Relaxed structures from a DFT study of these cases:
- the reaction NiCl2(PMe3)* + PMe3(g) → NiCl2(PMe3)2* at a top Ni atom (originally bonded to 5 O) on bare NiO(100)
- the reaction NiCl2(PMe3)2* + 2 H* (on O) → Ni vacancy holding 2 H + NiCl2(PMe3)2(g) at a top Ni atom (originally bonded to 5 O) on bare NiO(100)
- the reaction Ni* + 2 HCl(g) + 2 PMe3(g) → Ni vacancy holding 2 H + NiCl2(PMe3)2(g) at a top Ni atom (originally bonded to 5 O) on bare NiO(100)
- the etch reaction NiO(s) + 2 HCl(g) + 2 PMe3(g) → NiCl2(PMe3)2(g) + H2O(g) of bulk NiO (Fm-3m)
- a top Ni atom (originally bonded to 5 O) carrying 2 Cl and 1 PMe3 (the surface has 2 H on its O atoms) on bare NiO(100)
- a top Ni atom (originally bonded to 5 O) carrying 2 Cl and 2 PMe3 (the surface has 2 H on its O atoms) on bare NiO(100)

They can include metastable forms and reference structures, such as a clean host or a free molecule. Learned potentials proposed many of the starting structures, and made any amorphous part.

A slab (C6Cl2H20Ni80O80P2, net moment 2 μB), relaxed in r2SCAN+rVV10 with the first 64 atoms held:
190
Lattice="11.7531 0 0 2.9383 11.7208 0 0 0 27.5" pbc="T T F"
O 0 0.001 6
O 2.938 0.001 6
O 5.876 0.001 6
O 8.815 0.001 6
Ni 1.469 1.471 6.013
Ni 4.407 1.471 6.012
Ni 7.346 1.471 6.012
Ni 10.284 1.471 6.012
O 2.938 2.932 6
O 5.876 2.932 6
O 8.815 2.932 6
O 11.753 2.932 6
Ni 1.469 4.401 6.013
Ni 4.407 4.401 6.013
Ni 7.346 4.401 6.013
Ni 10.284 4.401 6.013
O 2.938 5.862 6
O 5.876 5.862 6
O 8.815 5.862 6
O 11.753 5.862 6
Ni 4.407 7.331 6.013
Ni 7.346 7.331 6.013
Ni 10.284 7.331 6.013
Ni 13.222 7.331 6.013
O 2.938 8.792 6
O 5.877 8.792 6
O 8.815 8.792 6
O 11.753 8.792 6
Ni 4.407 10.261 6.013
Ni 7.346 10.261 6.013
Ni 10.284 10.261 6.013
Ni 13.222 10.261 6.013
Ni 2.938 2.915 8.049
Ni 5.877 2.915 8.049
Ni 8.815 2.915 8.049
Ni 11.753 2.915 8.049
Ni 2.938 5.845 8.049
Ni 5.877 5.845 8.049
Ni 8.815 5.845 8.049
Ni 11.753 5.845 8.049
Ni 2.938 8.775 8.049
Ni 5.877 8.775 8.049
Ni 8.815 8.775 8.049
Ni 11.753 8.775 8.049
Ni 2.938 11.705 8.049
Ni 5.876 11.705 8.049
Ni 8.815 11.705 8.049
Ni 11.753 11.705 8.049
O 1.469 1.448 8.062
O 4.407 1.448 8.061
O 7.346 1.448 8.061
O 10.284 1.448 8.062
O 1.469 4.378 8.062
O 4.407 4.378 8.062
O 7.346 4.378 8.062
O 10.284 4.378 8.062
O 4.407 7.308 8.062
O 7.346 7.308 8.062
O 10.284 7.308 8.062
O 13.222 7.308 8.062
O 4.407 10.238 8.062
O 7.346 10.238 8.062
O 10.284 10.238 8.062
O 13.222 10.238 8.062
Ni 1.472 1.441 10.127
Ni 4.403 1.441 10.127
Ni 7.345 1.44 10.124
Ni 10.286 1.44 10.123
O 2.939 2.91 10.131
O 5.874 2.904 10.127
O 8.815 2.903 10.123
O 11.756 2.908 10.131
Ni 1.473 4.376 10.134
Ni 4.411 4.378 10.13
Ni 7.343 4.373 10.13
Ni 10.287 4.372 10.124
O 2.928 5.828 10.13
O 5.887 5.827 10.13
O 8.819 5.835 10.126
O 11.759 5.841 10.134
Ni 4.406 7.303 10.122
Ni 7.34 7.297 10.129
Ni 10.284 7.302 10.127
Ni 13.229 7.309 10.146
O 2.929 8.775 10.147
O 5.883 8.78 10.132
O 8.81 8.766 10.132
O 11.753 8.767 10.131
Ni 4.401 10.223 10.147
Ni 7.34 10.229 10.136
Ni 10.282 10.23 10.125
Ni 13.228 10.226 10.137
O 2.942 11.695 10.13
O 5.872 11.693 10.136
O 8.812 11.695 10.131
O 11.754 11.697 10.128
O 4.408 7.292 12.109
O 1.471 1.444 12.196
O 4.406 1.435 12.192
O 7.344 1.428 12.192
O 10.282 1.44 12.185
Ni 2.942 2.907 12.21
Ni 5.884 2.895 12.199
Ni 8.817 2.895 12.197
Ni 11.76 2.902 12.201
O 1.493 4.384 12.223
O 4.415 4.362 12.198
O 7.358 4.353 12.187
O 10.291 4.358 12.189
Ni 8.819 5.818 12.197
Ni 11.764 5.834 12.21
Ni 2.975 5.872 12.205
O 7.347 7.291 12.195
O 10.276 7.295 12.192
Ni 5.836 8.718 12.206
Ni 8.802 8.755 12.212
Ni 11.752 8.761 12.202
O 7.325 10.208 12.229
O 10.271 10.231 12.188
O 13.219 10.232 12.203
Ni 2.936 11.687 12.201
Ni 5.87 11.681 12.213
Ni 8.805 11.687 12.2
Ni 11.751 11.686 12.202
Ni 5.856 5.852 12.256
O 13.227 7.302 12.253
Ni 2.964 8.73 12.296
O 4.403 10.218 12.256
O 11.732 0.022 14.23
Ni 1.476 1.43 14.238
Ni 4.405 1.422 14.238
Ni 7.348 1.407 14.237
Ni 10.271 1.431 14.222
Ni 4.483 4.309 14.223
Ni 7.385 4.303 14.238
Ni 10.288 4.342 14.235
O 11.745 5.792 14.242
Ni 7.383 7.19 14.22
Ni 10.277 7.273 14.236
O 11.688 8.764 14.231
Ni 10.26 10.212 14.223
Ni 13.197 10.229 14.249
O 5.897 11.698 14.249
O 5.883 2.833 14.259
O 2.935 2.903 14.271
O 8.829 2.868 14.263
O 11.752 2.888 14.263
Ni 1.423 4.311 14.262
O 6.001 5.69 14.29
O 2.974 5.754 14.256
O 8.86 5.808 14.256
Ni 13.142 7.333 14.343
O 5.949 8.71 14.263
O 8.788 8.747 14.271
Ni 4.357 10.299 14.342
Ni 7.377 10.26 14.273
O 8.815 11.675 14.264
O 11.738 11.681 14.264
O 2.842 8.846 14.359
H 3.484 6.467 14.672
H 5.232 8.215 14.689
H 10.879 0.421 16.275
H 4.917 5.248 16.312
H 11.287 9.615 16.284
H 6.57 7.12 16.458
Cl 13.154 7.185 16.775
Ni 2.95 8.736 16.762
Cl 4.486 10.299 16.769
H 3.297 5.127 17.071
C 4.33 5.438 17.218
C 10.569 0.256 17.31
C 11.457 9.911 17.322
C 6.239 7.486 17.434
H 9.661 0.817 17.535
P 4.438 7.23 17.54
H 6.491 8.541 17.526
P 13.241 10.193 17.58
H 10.889 10.811 17.564
H 11.385 0.593 17.949
H 4.775 4.881 18.045
H 11.135 9.083 17.952
H 6.745 6.905 18.208
C 4.131 7.329 19.34
C 13.372 10.074 19.4
H 3.094 7.06 19.54
H 4.303 8.35 19.682
H 13.143 9.057 19.716
H 2.634 10.325 19.707
H 4.794 6.649 19.88
H 12.671 10.766 19.874

A slab (C6Cl2H20Ni80O80P2, net moment 2 μB), relaxed in r2SCAN+rVV10 with the first 64 atoms held:
190
Lattice="11.7531 0 0 2.9383 11.7208 0 0 0 27.5" pbc="T T F"
O 0 0.001 6
O 2.938 0.001 6
O 5.876 0.001 6
O 8.815 0.001 6
Ni 1.469 1.471 6.013
Ni 4.407 1.471 6.012
Ni 7.346 1.471 6.012
Ni 10.284 1.471 6.012
O 2.938 2.932 6
O 5.876 2.932 6
O 8.815 2.932 6
O 11.753 2.932 6
Ni 1.469 4.401 6.013
Ni 4.407 4.401 6.013
Ni 7.346 4.401 6.013
Ni 10.284 4.401 6.013
O 2.938 5.862 6
O 5.876 5.862 6
O 8.815 5.862 6
O 11.753 5.862 6
Ni 4.407 7.331 6.013
Ni 7.346 7.331 6.013
Ni 10.284 7.331 6.013
Ni 13.222 7.331 6.013
O 2.938 8.792 6
O 5.877 8.792 6
O 8.815 8.792 6
O 11.753 8.792 6
Ni 4.407 10.261 6.013
Ni 7.346 10.261 6.013
Ni 10.284 10.261 6.013
Ni 13.222 10.261 6.013
Ni 2.938 2.915 8.049
Ni 5.877 2.915 8.049
Ni 8.815 2.915 8.049
Ni 11.753 2.915 8.049
Ni 2.938 5.845 8.049
Ni 5.877 5.845 8.049
Ni 8.815 5.845 8.049
Ni 11.753 5.845 8.049
Ni 2.938 8.775 8.049
Ni 5.877 8.775 8.049
Ni 8.815 8.775 8.049
Ni 11.753 8.775 8.049
Ni 2.938 11.705 8.049
Ni 5.876 11.705 8.049
Ni 8.815 11.705 8.049
Ni 11.753 11.705 8.049
O 1.469 1.448 8.062
O 4.407 1.448 8.061
O 7.346 1.448 8.061
O 10.284 1.448 8.062
O 1.469 4.378 8.062
O 4.407 4.378 8.062
O 7.346 4.378 8.062
O 10.284 4.378 8.062
O 4.407 7.308 8.062
O 7.346 7.308 8.062
O 10.284 7.308 8.062
O 13.222 7.308 8.062
O 4.407 10.238 8.062
O 7.346 10.238 8.062
O 10.284 10.238 8.062
O 13.222 10.238 8.062
Ni 1.474 1.444 10.132
Ni 4.403 1.443 10.142
Ni 7.344 1.442 10.124
Ni 10.286 1.442 10.124
O 2.942 2.908 10.144
O 5.874 2.904 10.131
O 8.82 2.905 10.124
O 11.76 2.91 10.134
Ni 1.474 4.373 10.147
Ni 4.411 4.375 10.137
Ni 7.343 4.373 10.129
Ni 10.288 4.373 10.126
O 2.925 5.824 10.129
O 5.883 5.827 10.131
O 8.816 5.838 10.128
O 11.756 5.838 10.134
Ni 4.407 7.3 10.118
Ni 7.341 7.296 10.13
Ni 10.284 7.302 10.128
Ni 13.227 7.306 10.131
O 2.931 8.776 10.131
O 5.889 8.777 10.129
O 8.811 8.766 10.132
O 11.753 8.767 10.127
Ni 4.404 10.227 10.131
Ni 7.341 10.23 10.136
Ni 10.281 10.231 10.125
Ni 13.225 10.23 10.13
O 2.941 11.702 10.129
O 5.873 11.695 10.136
O 8.807 11.697 10.132
O 11.75 11.698 10.125
O 4.406 7.294 12.103
O 1.476 1.44 12.207
O 4.4 1.427 12.235
O 7.35 1.432 12.189
O 10.286 1.438 12.186
Ni 2.946 2.906 12.235
Ni 5.878 2.892 12.205
Ni 8.821 2.897 12.197
Ni 11.768 2.908 12.207
O 4.411 4.365 12.219
O 7.36 4.36 12.182
O 10.292 4.368 12.194
Ni 8.82 5.823 12.198
Ni 11.766 5.831 12.215
Ni 2.973 5.86 12.2
O 7.342 7.294 12.204
O 10.28 7.301 12.192
O 13.222 7.303 12.206
Ni 5.838 8.715 12.2
Ni 8.802 8.757 12.212
Ni 11.748 8.767 12.197
O 4.405 10.221 12.202
O 7.318 10.2 12.23
O 10.275 10.225 12.19
O 13.215 10.237 12.191
Ni 2.936 11.693 12.198
Ni 5.875 11.684 12.22
Ni 8.807 11.689 12.2
Ni 11.749 11.691 12.199
O 1.493 4.379 12.264
Ni 5.853 5.85 12.257
Ni 2.957 8.735 12.254
Ni 1.487 1.435 14.246
Ni 7.354 1.409 14.236
Ni 10.278 1.428 14.224
O 5.905 2.854 14.232
O 11.742 2.881 14.242
Ni 7.387 4.304 14.225
Ni 10.296 4.35 14.236
O 2.969 5.835 14.248
Ni 7.383 7.197 14.228
Ni 10.277 7.283 14.238
Ni 13.175 7.356 14.236
Ni 4.321 10.226 14.224
Ni 10.277 10.205 14.235
Ni 13.184 10.237 14.241
O 8.844 11.65 14.234
O 0.003 0.001 14.253
Ni 4.435 1.399 14.347
O 2.947 2.902 14.308
O 8.839 2.875 14.26
Ni 4.476 4.309 14.259
O 5.99 5.707 14.291
O 8.859 5.809 14.259
O 11.754 5.851 14.252
O 5.865 8.736 14.291
O 8.776 8.743 14.272
O 2.825 8.849 14.3
O 11.705 8.757 14.257
Ni 7.39 10.261 14.267
O 5.853 11.637 14.264
O 11.742 11.689 14.261
Ni 1.409 4.343 14.376
H 3.562 6.531 14.567
H 5.227 8.095 14.639
H 4.883 6.457 16.236
H 11.397 0.833 16.306
H 6.663 4.767 16.395
H 5.155 11.123 16.464
Ni 3.047 2.92 16.75
Cl 4.582 1.378 16.787
Cl 1.473 4.437 16.81
H 11.238 2.493 16.943
H 3.326 6.515 17.119
C 11.56 1.479 17.175
H 6.603 3.164 17.176
C 4.375 6.23 17.177
C 6.35 4.216 17.287
P 4.549 4.437 17.452
C 4.912 11.389 17.497
P 1.587 1.445 17.563
H 4.055 10.811 17.849
H 10.997 1.084 18.024
H 4.866 6.775 17.987
H 5.787 11.175 18.109
H 6.858 4.639 18.157
C 4.302 4.286 19.259
C 1.595 1.794 19.356
H 1.23 2.808 19.524
H 3.262 4.499 19.504
H 4.54 3.269 19.569
H 2.609 1.711 19.743
H 4.953 4.987 19.788
H 0.948 1.084 19.878

A slab (C6Cl2H20Ni80O80P2), relaxed in r2SCAN+rVV10 with the first 64 atoms held:
190
Lattice="11.7531 0 0 2.9383 11.7208 0 0 0 27.5" pbc="T T F"
O 0 0.001 6
O 2.938 0.001 6
O 5.876 0.001 6
O 8.815 0.001 6
Ni 1.469 1.471 6.013
Ni 4.407 1.471 6.012
Ni 7.346 1.471 6.012
Ni 10.284 1.471 6.012
O 2.938 2.932 6
O 5.876 2.932 6
O 8.815 2.932 6
O 11.753 2.932 6
Ni 1.469 4.401 6.013
Ni 4.407 4.401 6.013
Ni 7.346 4.401 6.013
Ni 10.284 4.401 6.013
O 2.938 5.862 6
O 5.876 5.862 6
O 8.815 5.862 6
O 11.753 5.862 6
Ni 4.407 7.331 6.013
Ni 7.346 7.331 6.013
Ni 10.284 7.331 6.013
Ni 13.222 7.331 6.013
O 2.938 8.792 6
O 5.877 8.792 6
O 8.815 8.792 6
O 11.753 8.792 6
Ni 4.407 10.261 6.013
Ni 7.346 10.261 6.013
Ni 10.284 10.261 6.013
Ni 13.222 10.261 6.013
Ni 2.938 2.915 8.049
Ni 5.877 2.915 8.049
Ni 8.815 2.915 8.049
Ni 11.753 2.915 8.049
Ni 2.938 5.845 8.049
Ni 5.877 5.845 8.049
Ni 8.815 5.845 8.049
Ni 11.753 5.845 8.049
Ni 2.938 8.775 8.049
Ni 5.877 8.775 8.049
Ni 8.815 8.775 8.049
Ni 11.753 8.775 8.049
Ni 2.938 11.705 8.049
Ni 5.876 11.705 8.049
Ni 8.815 11.705 8.049
Ni 11.753 11.705 8.049
O 1.469 1.448 8.062
O 4.407 1.448 8.061
O 7.346 1.448 8.061
O 10.284 1.448 8.062
O 1.469 4.378 8.062
O 4.407 4.378 8.062
O 7.346 4.378 8.062
O 10.284 4.378 8.062
O 4.407 7.308 8.062
O 7.346 7.308 8.062
O 10.284 7.308 8.062
O 13.222 7.308 8.062
O 4.407 10.238 8.062
O 7.346 10.238 8.062
O 10.284 10.238 8.062
O 13.222 10.238 8.062
Ni 1.471 1.442 10.126
Ni 4.405 1.442 10.123
Ni 7.346 1.438 10.123
Ni 10.286 1.439 10.124
O 2.94 2.909 10.13
O 5.878 2.902 10.125
O 8.817 2.901 10.121
O 11.757 2.909 10.128
Ni 1.474 4.375 10.133
Ni 4.412 4.378 10.131
Ni 7.343 4.375 10.129
Ni 10.285 4.371 10.121
O 2.925 5.833 10.133
O 5.882 5.831 10.133
O 8.818 5.838 10.125
O 11.76 5.843 10.129
Ni 4.406 7.303 10.127
Ni 7.34 7.298 10.131
Ni 10.283 7.304 10.126
Ni 13.229 7.309 10.148
O 5.882 8.779 10.138
O 8.811 8.766 10.132
O 11.758 8.766 10.133
Ni 4.401 10.223 10.149
Ni 7.341 10.227 10.136
Ni 10.282 10.228 10.125
Ni 13.228 10.226 10.143
O 2.941 11.693 10.134
O 5.87 11.691 10.13
O 8.811 11.694 10.129
O 11.756 11.692 10.131
O 2.929 8.777 10.161
O 4.399 7.301 12.122
O 1.471 1.446 12.193
O 4.413 1.44 12.182
O 7.347 1.425 12.188
O 10.282 1.437 12.186
Ni 2.945 2.908 12.209
Ni 5.887 2.898 12.195
Ni 8.816 2.892 12.195
Ni 11.76 2.902 12.199
O 1.493 4.38 12.217
O 4.415 4.365 12.197
O 7.358 4.353 12.182
O 10.285 4.353 12.178
Ni 8.819 5.819 12.195
Ni 11.76 5.83 12.191
Ni 2.976 5.867 12.209
O 7.346 7.292 12.197
O 10.277 7.298 12.19
Ni 5.837 8.716 12.217
Ni 8.802 8.756 12.214
Ni 11.749 8.762 12.207
O 7.326 10.205 12.226
O 10.271 10.232 12.186
O 13.235 10.213 12.237
Ni 2.936 11.689 12.207
Ni 5.876 11.684 12.194
Ni 8.806 11.686 12.199
Ni 11.753 11.682 12.201
Ni 5.857 5.854 12.26
O 13.241 7.312 12.266
Ni 2.963 8.729 12.298
O 4.392 10.204 12.27
O 2.977 0.004 14.196
O 11.722 0.021 14.231
Ni 1.481 1.436 14.237
Ni 4.412 1.431 14.229
Ni 7.347 1.409 14.233
Ni 10.28 1.431 14.229
Ni 4.493 4.313 14.23
Ni 7.389 4.302 14.239
Ni 10.283 4.336 14.226
O 11.72 5.773 14.191
Ni 7.386 7.182 14.229
Ni 10.272 7.274 14.24
O 11.685 8.78 14.228
Ni 10.259 10.204 14.228
O 5.888 2.837 14.253
O 2.939 2.906 14.266
O 8.828 2.861 14.26
O 11.753 2.884 14.259
Ni 1.419 4.312 14.261
O 2.968 5.73 14.258
O 6.006 5.686 14.285
O 8.859 5.803 14.25
Ni 13.085 7.304 14.345
O 5.996 8.721 14.279
O 8.797 8.744 14.27
Ni 13.18 10.244 14.28
Ni 7.382 10.266 14.278
Ni 4.39 10.356 14.344
O 8.82 11.678 14.259
O 11.736 11.677 14.252
O 2.829 8.854 14.563
H 3.437 6.444 14.713
H 5.305 8.304 14.813
H 5.123 6.016 16.349
H 9.467 0.122 16.44
Ni 2.847 8.852 16.541
Cl 12.898 7.123 16.659
Cl 4.654 10.475 16.656
H 11.124 0.612 16.854
H 3.564 5.347 16.889
C 4.47 5.861 17.217
C 10.194 0.202 17.254
H 11.199 9.537 17.64
H 4.996 5.239 17.946
H 6.264 8.262 17.855
P 13.469 10.265 17.934
H 9.799 0.861 18.031
P 3.996 7.451 17.973
C 11.829 9.728 18.51
C 5.577 8.031 18.67
H 2.159 6.417 19.137
H 11.919 8.79 19.058
H 11.368 10.488 19.143
H 5.421 8.95 19.235
H 3.565 11.111 19.215
H 6.014 7.267 19.317
C 3.094 6.877 19.454
C 14.345 10.694 19.477
H 3.696 6.147 19.999
H 13.774 11.432 20.045
H 2.868 7.71 20.119
H 2.742 9.811 20.096
